| crystal | symmetry | case | theory | remark | result |
|---|---|---|---|---|---|
| amorphous Ga-Zn oxide (Ga:Zn = 2:1) | - | O atom (bonded to 2 Ga and 1 Zn; 3.32 Å from the defect) at interstitial H (charge -1; as H on metal; nearest metals Ga at 1.6 Å, Zn at 1.8 Å, Ga at 3.0 Å, Ga at 3.1 Å and Ga at 3.2 Å) | LAK on r²SCAN geometries | such values missed their lab check; a learned potential made the glass; usually not the lowest form at this charge; includes a lasting rearrangement of the glass | NQCC C_Q for ¹⁷O 4.34 MHz |
| aminated monoclinic HfO2(001), with 3.8 bridging NH2 and 3.8 bridging OH per nm² | - | band of the bend of OH bonded to three Hf (mixed with the twist of NH2 bonded to two Hf; the lower in wavenumber of 2 such; one mode per cell) at the reacting site after the step N-H* + HfCl4 → N-HfCl3* + HCl, 1.1 nm² cell | DFT (PBEsol) | such values missed their lab check in r2SCAN+rVV10; the product may have lower forms | harmonic wavenumber 682 1/cm |
| bare Pt(111) | - | C atom (in C12H9Co2O6; bonded to O and Co, and to Pt of the surface; one of 4 alike) of reacted dicobalt hexacarbonyl tert-butylacetylene (split into C12H9Co2O6 (on Pt) and H (on Pt)), coverage 0.94 per nm² | r²SCAN ΔSCF on r²SCAN+rVV10 geometries | its lab check passed, but had no case like this; other products may be lower | binding energy of the C 1s photoemission line (zero at the Fermi level, calibrated using one measured line) 285.66 eV |
| 2H-WS2 (P63/mmc) with Cl on 6.25% of the S sites (2.3×10²¹ cm⁻³) | - | bulk layered crystal, periodic array of neutral dopants, at the undoped r2SCAN+rVV10 lattice, site symmetry 3m | r²SCAN on r²SCAN+rVV10 geometries | the same calculation in HSE06 missed its lab check; another form is close in energy, and other methods may prefer it | spin-orbit correction to the optical effective mass m*<sub>opt</sub> in a rigid-band model of the pristine host at equal electron density 14 % |
| Se-doped InN (P63mc, 6.25% of N sites substituted, 2.0×10²¹ cm⁻³) | - | periodic neutral impurities, r2SCAN lattice of the undoped host, spin-orbit coupling neglected | LAK on r²SCAN geometries | not checked against measurements | electron–dopant scattering potential (rms matrix element × cell volume) for states 0.55 Å⁻¹ apart and 1.44 eV from the band edge 42 eV Å³ |
| gaseous acetic acid (AcOH) | - | O atom (bonded to C), isolated molecular species | all-electron r²SCAN ΔSCF on r²SCAN+rVV10 geometries | - | shift in O 1s core ionisation energy relative to oxygen attached to 2 H in H<sub>2</sub>O gas -1.73 eV |
| reactant complex of the gas-phase ligand exchange SiH2Cl2 + Si(CH3)3(N(CH3)2) → SiHCl2N(CH3)2 + SiH(CH3)3 | - | 2S+1 = 1 | ωB97X-D3(BJ) | - | relative entropy at 298 K and 1 bar (vs. separated reactants) -193.5 J/(mol K); q<sub>Hirshfeld</sub> (first reactant fragment) -0.19 e |
| reactant complex of the gas-phase abstraction Co(Me-amd)2 + H → Co(CH3NC(CH2)NCH3)(Me-amd) + H2 | - | quintet; Me-amd: N,N'-dimethylacetamidinate | ωB97M-V//ωB97X-D3(BJ) | not checked against measurements | ΔH_298 with respect to the isolated reactants 1.7 kJ/mol |
| amorphous TiSi2O6 | - | one Kr atom, at one cell's bottleneck, in a ring of 2 Ti, 4 Si and 6 O atoms, centred 1.86 Å from the nearest atom of the undisturbed glass, closest contact Kr to O 2.73 Å, at the transition state | r²SCAN+rVV10 | a learned potential made the glass | krypton partial charge from Bader analysis 0.01 e; greatest distance moved by any atom of the glass 0.92 Å; distortion energy of the glass matrix 0.73 eV |
| aqueous cleavage of the Si-O bond of Si(OH)-O at a corner of the cube Si8O12, whose other corners bear H (a cluster model of SiO2) by HF | - | 1 M etchant, 3 more waters treated explicitly, associative channel | ωB97M-V/SMD//B3LYP-D4 | this method missed its lab check | in vacuo electronic energy contribution to the free energy of activation at 25 °C 25.1 kJ/mol; implicit solvation term in ΔG‡ (25 °C) -20.0 kJ/mol; thermal enthalpy contribution to ΔG‡ at 25 °C -0.8 kJ/mol |
| P-covered Rh(100) surface (atomic P adlayer) | - | slab cell with a surface area of 1.16 nm² | rev-vdW-DF2 | - | electron work function at a surface coverage of 0.9 nm⁻² 5.39 eV; adsorbate Bader charge, averaged over the adlayer, at 0.9 adsorbates/nm² 0.06 e; electron work function at a surface coverage of 2.6 nm⁻² 5.42 eV; adsorbate Bader charge, averaged over the adlayer, at 2.6 adsorbates/nm² 0.07 e; electron work function at a surface coverage of 5.2 nm⁻² 5.33 eV; adsorbate Bader charge, averaged over the adlayer, at 5.2 adsorbates/nm² 0.10 e |
| alpha-quartz silica | - | nitrogen substituting for oxygen complexed with sodium in an interstitial position, charge +1, spin 1/2, about C1 symmetry, nucleus: O with 2 Si at 1.60 to 1.62 Å, 2.68 Å from the atom with the most spin | r²SCAN on HSE06 geometries | - | eQV_zz/h at the ¹⁷O nucleus -4.76 MHz; Voronoi spin population of the atom 0.044 electrons |
| Y,F-codoped monoclinic Hf<sub>0.5</sub>Zr<sub>0.5</sub>O<sub>2</sub> (P21/c) with Y on 3.12% of cation sites and F on 1.56% of anion sites | - | zero external stress, random alloy modelled by one Zr<sub>16</sub>Hf<sub>15</sub>YO<sub>63</sub>F SQS | r²SCAN+rVV10 | - | average low-frequency dielectric constant at constant strain 18.3; lowest eigenvalue of the clamped static dielectric tensor 15.1; ε<sub>2</sub>^S (static, ε<sub>1</sub>^S ≤ ε<sub>2</sub>^S ≤ ε<sub>3</sub>^S, principal values) 19.3; highest principal static k value at fixed strain 20.7 |
| InAlP<sub>2</sub> (P-4m2) with a substitutional Si concentration of 6.8×10²⁰/cm³ (6.25% of Al lattice sites) | - | periodically doped ordered alloy, neutral impurities, r2SCAN cell parameters from before doping, excluding SOC | DFT (r2SCAN) | the same calculation in HSE06 missed its lab check | rigid-band conductivity effective mass of the pure host at the same free-electron density 0.429 m_0; unscreened intraband plasma energy ħω_p of the dopant-free host with the Fermi level rigidly shifted to the same electron density 1.48 eV |
| reaction H<sub>2</sub>O + SiH<sub>2</sub>(OH)(SiH<sub>3</sub>) → SiH(OH)<sub>2</sub>(SiH<sub>3</sub>) + H<sub>2</sub> in aqueous solution | - | undissociated solutes at 1 mol L⁻¹ in pure water, no explicit solvent molecules | LC-ωPBE-D3(BJ)/SMD//B3LYP-D4 | checked against only a few measurements | free-energy change ΔG from reactants to products at 25 °C -74.2 kJ/mol |
| a Si dangling bond (backed by two O and one Si) near the interface of SiO2 on Si(110) | - | 1.4 Å into the amorphous SiO2 from interface 1, total charge 0, reaction: Si-H + NH3 → Si-NH2 + H2 | RPBE | one path at one site in one model; an end point may not be fully relaxed; more than one step, with one saddle converged; the path dips below its start; not checked against measurements | E<sub>TS</sub> − E<sub>IS</sub> 0.79 eV |
| isolated AlN(0001) slab of 7 cation planes built from the P6_3mc wurtzite phase | - | p(2×2), +P face capped with 3 OH⁻ and −P face with 3 H⁺, 1 Sc on Al sites per 33 Å², dopants in the central layers | r²SCAN+rVV10 | not checked against measurements; sensitive to the arrangement of H; the k-mesh can miss a band edge | ionization energy I at the face with positive polarization charge 5.38 eV; ionization potential of the negatively polarized surface 3.58 eV; electron affinity χ of the positively poled surface 2.59 eV; EA (negative polar face) 0.78 eV; computed bandgap energy (counting any surface states) 2.79 eV |
| V_N near the Si<sub>3</sub>N<sub>4</sub>/GaN interface on the polar faces of GaN | - | interface 1, GaN (0001) (Ga face)/amorphous Si<sub>3</sub>N<sub>4</sub>, d = 1.5 Å into the Si<sub>3</sub>N<sub>4</sub> | hybrid DFT (HSE06) | one site in one model; shallow levels aren't counted; the defect moves or rebonds away from this site | thermodynamically stable charge state for E<sub>F</sub> at the GaN valence band maximum 1 e; q (E<sub>F</sub> at GaN CBM) -1 e |
| dissociation of adsorbed HCHO into adsorbed CH<sub>2</sub> and O on CH<sub>3</sub>-precovered Ru(0001) (5.9 CH<sub>3</sub> per nm²) | - | slab cell with a surface area of 1.02 nm² | RPBE//rev-vdW-DF2 | any barrier to entering the layer is left out | transition-state energy referenced to the vapour-phase reactant 0.47 eV |
| gallium nitride (GaN) | - | manganese substituting for gallium complexed with oxygen substituting for nitrogen, charge 0, spin 5/2, about Cs symmetry, nucleus: Ga with 4 N at 1.91 to 1.96 Å, 3.16 Å from the atom with the most spin, mean of 2 alike | r²SCAN on HSE06 geometries | the isotropic part lacks core polarization; in a test radical the isotropic part was over 25% off the all-electron value | ⁶⁹Ga isotropic hyperfine coupling 8.86 MHz; ⁶⁹Ga anisotropic hyperfine parameter b (A∥ = a + 2b) 0.61 MHz |
| alpha-Al2O3 | R-3c | interstitial N, net spin 1 μB at charge 0 and 0 μB at charge -1, in a metastable form at charge -1 | hybrid DFT (HSE06) | - | E(0/−) - E<sub>VBM</sub> 3.93 eV; E<sub>CBM</sub> - E(0/−) 4.18 eV |
| hydroxylated wurtzite ZnO(0001) with a bridging OH density of 5.6 × 10¹⁴ cm⁻² | - | Ga atom (in CH4GaO; bonded to O and C, and to 2 O of the surface) of the adsorbed product of the step O-GaMe2* + H2O → O-GaMe(OH)* + CH4 (earlier: GaMe3 binds at O-H and loses Me as CH4), surface coverage 0.92 nm⁻² | r²SCAN+rVV10 | the slab has an unscreened polarization field; the product may have lower forms | d_Ga-O 1.91 Å; d_Ga-C 1.95 Å; length of the shortest bond from gallium to surface oxygen 1.81 Å; max. Ga-O bond length (adsorbate-substrate) 1.95 Å; height relative to the topmost heavy atom of the surface before adsorption 1.3 Å |
| zinc-blende ZnS | F-43m, #216 | ruthenium in an interstitial position | hybrid DFT (HSE06) | a lower state may be missing; less sure for a partly filled d or f shell; the host's gap may be too narrow; this method missed its lab check | E(2+/+) - E<sub>VBM</sub> 1.30 eV; E<sub>CBM</sub> - E(2+/+) 2.08 eV; E(+/0) - E<sub>VBM</sub> 2.19 eV; E<sub>CBM</sub> - E(+/0) 1.19 eV |
| yttrium oxide (Y<sub>2</sub>O<sub>3</sub>) | Ia-3, #206 | bixbyite-type, [110] tensile loading, all other stress components relaxed | DFT (r2SCAN) | - | lateral strain normal to both the tensile axis and [001] at 1% elongation -0.2 %; lateral strain normal to both the tensile axis and [001] at 2.5% elongation -0.5 %; lateral strain normal to both the tensile axis and [001] at 5% elongation -0.9 %; lateral strain normal to both the tensile axis and [001] at 7.5% elongation -1.3 %; lateral strain normal to both the tensile axis and [001] at 10% elongation -1.6 %; lateral strain normal to both the tensile axis and [001] at 12.5% elongation -2.0 % |
| aqueous-phase F⁻ attack that cleaves the Si–N bond of the SiN_x model cluster Si(OH)<sub>3</sub>-NH<sub>2</sub> | - | 1 M etchant, 6 more waters treated explicitly, associative channel | PBE0-D3(BJ)/SMD//B3LYP-D4 | this method missed its lab check; the change with temperature is unreliable; ωB97M-V's Si-N barriers are far below those from measured etch rates | log10 of the pseudo-first-order Eyring rate constant per bond in s⁻¹ at 80 °C and 1 mol/L etchant 5.7 |
| product complex of the gas-phase ligand exchange SiH2(CH3)(N(CH3)2) + Al(CH3)3 → SiH(CH3)2(N(CH3)2) + AlH(CH3)2 | - | 2S+1 = 1 | ωB97X-D3(BJ) | - | Si–H separation for the bond that undergoes scission in the reaction 3.09 Å; Mayer bond index of the Si-H bond that the reaction cleaves 0.02; Al–C separation for the bond that undergoes scission in the reaction 3.54 Å; Mayer bond index of the Al-C bond that the reaction cleaves 0.00; Si-C bond distance (bond that forms during the reaction) 1.86 Å; silicon-carbon bond order from Mayer analysis for the bond that the reaction forms 1.16 |
| the reaction Co(acac)3* → Co(CH3C(O)CC(CH3)O)(acac)2* + H* on Co/Si-terminated CoSi2(110) | - | acac: acetylacetonate | harmonic transition-state theory on RPBE//rev-vdW-DF2 | - | log10 of the site-normalized backward rate constant in s⁻¹ at unit coverages, 300 °C -3.7; log10 γ at 300 °C, γ = reaction probability per gas-surface collision -30.6 |
| Si(SiH<sub>3</sub>)<sub>2</sub>F-SiH<sub>3</sub> + H<sub>2</sub>O<sub>2</sub> + F⁻ in water, oxidation at the Si-Si bond (cluster model of silicon) | - | +3 explicit H2O, [preassociated etchant] = 1 M, stepwise oxidation | ωB97M-V/SMD//B3LYP-D4 | this method missed its lab check | in vacuo electronic energy contribution to the free energy of activation at 25 °C 21.8 kJ/mol; implicit solvation term in ΔG‡ (25 °C) 38.1 kJ/mol; ZPE part of the Gibbs barrier (25 °C) -12.5 kJ/mol; thermal enthalpy contribution to ΔG‡ at 25 °C -2.4 kJ/mol; contribution of the entropy of activation to ΔG‡ at 25 °C (−TΔS‡) 5.2 kJ/mol |
| amorphous In-Ga-Zn oxide (In:Ga:Zn = 3:1:1) | - | In atom (bonded to 4 O; to 5 O without the defect; 2.28 Å from the defect) at an O vacancy (charge 0; the missing O was bonded to 2 In and 2 Zn; nearest metals Zn at 1.5 Å, In at 1.9 Å, In at 2.3 Å, Zn at 2.3 Å and Zn at 3.5 Å) | DFT (r2SCAN) | not checked against measurements; a learned potential made the glass; it may ionize in a larger cell; with the core hole its sign may differ | initial-state In 1s core-level shift (CLS) from the mean In binding energy in the defect-free film 0.49 eV; change in the atom's initial-state In 1s binding energy on introducing the defect 0.33 eV |
| the reaction Al(C2H5)2F* → Al(C2H5)F* + C2H5* on Al/Ru-terminated RuAl(110) | - | - | harmonic transition-state theory on r²SCAN+rVV10//rev-vdW-DF2 | the same calculation in rev-vdW-DF2 missed its lab check on barriers; the slab's lower magnetic state isn't used | log10 k<sub>f</sub>(200 °C) in s⁻¹ 11.6; log10 k<sub>f</sub>(300 °C) in s⁻¹ 11.8; log10 k<sub>f</sub>(400 °C) in s⁻¹ 12.0; log10 of the site-normalized backward rate constant in s⁻¹ at unit coverages, 300 °C 7.1; log10 γ at 300 °C, γ = reaction probability per gas-surface collision 0.0 |
| amorphous In-Ga-Zn oxide (In:Ga:Zn = 1:4:1) | - | O atom (bonded to 3 Ga at 1.84 to 1.98 Å), defect-free, quenched sample 3 | HSE06 on r²SCAN geometries | such values missed their lab check; a learned potential made the glass | NQCC C_Q for ¹⁷O 5.46 MHz |
| Si–N bond-breaking reaction between H<sub>2</sub>PO<sub>4</sub>⁻ and a cluster mimicking silicon nitride (Si(NH<sub>2</sub>)(OH)<sub>2</sub>-NHSiH<sub>3</sub>) under aqueous conditions | - | 1 M etchant, 3 more waters treated explicitly, associative channel | PBE0-D3(BJ)/SMD//B3LYP-D4 | this method missed its lab check; the change with temperature is unreliable; probably overstates the barrier, as another protonated group would leave first; ωB97M-V's Si-N barriers are far below those from measured etch rates | log10 of the pseudo-first-order Eyring rate constant per bond in s⁻¹ at 80 °C and 1 mol/L etchant 7.5; log10 of the pseudo-first-order Eyring rate constant per bond in s⁻¹ at 160 °C and 1 mol/L etchant 7.0 |